DFT results

compound, symmetry, case, method, remark, surface energy σ [J/m²]
rhombohedral InGa4N2As3, R3m, "(11-20) surface plane, d_slab = 3.7 Å", DFT (PBEsol), -, 0.14
orthorhombic niobium nickel boride NbNiB2, Pnma, "(001) surface plane, d_slab = 12.2 Å", r2SCAN meta-GGA, -, 3.10
orthorhombic calcium zinc oxide Ca2ZnO3, Immm, "(100) surface plane, d_slab = 9.7 Å", vdW-DF3-opt2, doubtful: it includes the strain energy of another functional's geometry, 1.55
cubic magnesium palladium antimonide MgPd2Sb, Fm-3m, "(110) surface plane, d_slab = 4.6 Å", HSE03+SOC, doubtful: it includes the strain energy of another functional's geometry, 0.75
tetragonal potassium uranium oxide K2UO4, I4/mmm, "(001) surface plane, d_slab = 19.8 Å", DFT (PBEsol), -, 0.21
tetragonal titanium vanadium nitride TiVN, P4/nmm, "(100) surface plane, d_slab = 4.5 Å", SevenNet-l3i5 (machine-learned potential), -, 2.62
tetragonal CaPdBN, P4/nmm, "(100) surface plane, d_slab = 16.8 Å", r²SCAN+SOC, doubtful: it includes the strain energy of another functional's geometry, 1.34
ScBi3S6, P21/m, "(001) surface, 11.0 Å film", HSE06 hybrid DFT, doubtful: it includes the strain energy of another functional's geometry, 0.20
monoclinic barium aluminum germanide Ba3Al2Ge4, C2/m, "(010) surface plane, d_slab = 4.3 Å", DFT (PBEsol), -, 0.82
Ti2RhNiSb2, R3m, "(11-20) surface, 4.2 Å film", DFT (PBEsol), -, 1.50
NbW2AlN4, P3m1, "(11-20) surface, 4.5 Å film", HSE06 hybrid DFT, doubtful: it includes the strain energy of another functional's geometry, 1.44
hexagonal intermetallic PtPd5, P-6m2, "(11-20) surface plane, d_slab = 4.1 Å", r2SCAN meta-GGA, -, 1.84
hexagonal scandium tantalum nitride ScTaN2, P63/mmc, "(11-20) surface plane, d_slab = 4.6 Å", r2SCAN meta-GGA, -, 2.95
tetragonal intermetallic NbRh8, I4/mmm, "(110) surface plane, d_slab = 11.4 Å", HISS, doubtful: it includes the strain energy of another functional's geometry, 2.54
orthorhombic cobalt silicide Co3Si, Pmmn, "(100) surface plane, d_slab = 5.9 Å", r2SCAN meta-GGA, -, 1.82
Mn3Co, Fm-3m, "(110) surface, 6.0 Å film", HSE06 hybrid DFT, doubtful: it includes the strain energy of another functional's geometry, 1.31